Simulation summary

Calculations on TcAl₇In₈Cu₁₆S₃₂ (P4̄, no. 81) with r2SCANh yield a formation energy of -0.80 eV/atom.